Simulation summary

Within DFT-LDA, an atomically thin sheet of Janus SnSSe (1-layer slab) (remark: doubtful) is found to have a CBM depth below vacuum of 5.29 eV.
An atomically thin sheet of Mg3Br4Cl2 was studied in GGA-PBEsol, where its CBM depth below vacuum equals 2.40 eV.
In experiments on SnO2 (phase not stated), the electron affinity is 4.3 eV (conduction band minimum relative to vacuum). The (0001) facet of SnO2 in P3_121, no. 152 (film 8.3 angstroms in thickness) was studied in DFT-LDA, where its CBM depth below vacuum equals 5.83 eV.
An atomically thin sheet of InSbTe3 was studied in DFT-LDA (remark: doubtful), where its CBM depth below vacuum equals 4.79 eV.
Within GGA-PBE, the (11-20) surface of LaLuO3 in P3m1 (5.6 Å film) is found to have a CBM depth below vacuum of 1.50 eV.
The (110) facet of B3 AlP (film 5.8 angstroms in thickness) was studied in r²SCAN, where its CBM depth below vacuum equals 5.16 eV.
The (110) facet of GeSiO4 in I4_1md, no. 109 (film 6.5 angstroms in thickness) was studied in PBEsol+D3(BJ), where its CBM depth below vacuum equals 5.46 eV.
Within PBE+D3, a film, in (0001) orientation, of CdSnO3 (~15 Å thick, indexed on the ordered crystal's axes) is found to have a CBM depth below vacuum of 4.61 eV.
A sheet of SbP in Aem2 (1 layer) was studied in PBE+D3(BJ) (remark: doubtful), where its CBM depth below vacuum equals 3.74 eV.
The (110) facet of BC8 Ge (H-capped slab of thickness 7.4 Å) was studied in revPBE, where its CBM depth below vacuum equals 4.01 eV.
Within DFT-LDA, the (010) facet of MgZnO2 in Pmc2_1, no. 26 (film 16.8 angstroms in thickness) is found to have a CBM depth below vacuum of 3.68 eV.
The (010) facet of InScN2 in Pna2_1, no. 33 (film 10.6 angstroms in thickness) was studied in GGA-PBE, where its CBM depth below vacuum equals 2.81 eV.
The (11-20) facet of gamma-KNO3 (film 5.5 angstroms in thickness) was studied in PBE0@PBE, where its CBM depth below vacuum equals 1.62 eV.
The (11-20) facet of BeMgO2 in P3m1, no. 156 (film 4.5 angstroms in thickness) was studied in DFT-LDA, where its CBM depth below vacuum equals 2.52 eV.
Within LAK, the (11-20) facet of GaInSb2 in P3m1, no. 156 (film 6.8 angstroms in thickness) is found to have a CBM depth below vacuum of 4.27 eV.
An atomically thin sheet of ε-GaTe in P-6m2, no. 187 (3-layer slab) was studied in PBE+D3(BJ), where its CBM depth below vacuum equals 4.06 eV.
Within GGA-PBE, a film, in (110) orientation, of CsCl (roughly 14 Å in thickness, outermost Cl sites occupied by I) is found to have a CBM depth below vacuum of 1.84 eV.
The (010) facet of SnSi2 in Imm2, no. 44 (H-capped slab of thickness 12.4 Å) was studied in GGA-PBE, where its CBM depth below vacuum equals 3.87 eV.
The (100) facet of MgCd4S4Te in I-4m2, no. 119 (film 8.6 angstroms in thickness) was studied in GGA-PBE, where its CBM depth below vacuum equals 4.13 eV.
Within GGA-PBE, the (11-20) surface of PbSnSe2 in R-3m (8.7 Å film) is found to have a CBM depth below vacuum of 3.67 eV.
Within GGA-PBEsol, the (11-20) facet of Ga2Al3As3Sb2 in R3m, no. 160 (film 4.2 angstroms in thickness) is found to have a CBM depth below vacuum of 3.80 eV.
Within GGA-PBEsol, a film, in (001) orientation, of MgO (roughly 8 Å in thickness, outermost Mg sites occupied by Zn) is found to have a CBM depth below vacuum of 3.65 eV.
Within r²SCAN, the (110) surface of GeSi3 in Cmcm (6.3 Å film, hydrogen-capped) is found to have a CBM depth below vacuum of 3.36 eV.
Within HSE06@PBE, a film, in (10-10) orientation, of CdTe (roughly 12 Å in thickness, outermost Te sites occupied by Se) is found to have a CBM depth below vacuum of 4.06 eV.